Simulation summary

SrSb (space group P63/mmc, hexagonal) / r2SCAN+rVV10 / density of states at the Fermi energy: 0.25 per eV per atom